Simulation summary

Formula & Symmetry & System & Method & Theoretical smallest direct gap [eV] \\
\hline
CdInGaSe4 & I-4, #82 & under biaxial strain of -3% in the (110) plane & HSE06@PBE & 1.827 \\